MoIrO$_5$ in P2$_1$/c; r²SCAN+rVV10; heat of formation -1.6 eV/atom
SrCuFeO3 in P4/nmm; r²SCAN+U; heat of formation -1.9 eV/atom
C$_6$ON$_4$Se$_4$ in Cm; HSE06+D3; heat of formation 0.4 eV/atom
GaFeAg$_2$Te$_4$ in P$\bar{4}$m2; r²SCAN+rVV10; heat of formation -0.1 eV/atom
SnCr$_2$O$_5$ in C2/c; r²SCAN+U+rVV10; heat of formation -2.2 eV/atom
Ti4C in Pmn21; r2SCAN; heat of formation -0.4 eV/atom
NbSiSb in P4/nmm, without spin polarization; r²SCAN+rVV10; heat of formation -0.5 eV/atom
Cu$_2$Rb$_3$Cl$_9$ in R$\bar{3}$c; r2SCAN; heat of formation -1.3 eV/atom
Ta$_3$AlN$_6$ in R$\bar{3}$; r²SCAN+rVV10; heat of formation -1.4 eV/atom
OsCrO$_4$ in P2$_1$2$_1$2; r2SCAN; heat of formation -1.7 eV/atom
CuCoO$_5$As in P$\bar{1}$; r²SCAN+U+rVV10; heat of formation -1.1 eV/atom
MoHfZnO$_6$ in P$\bar{1}$; r2SCAN; heat of formation -2.6 eV/atom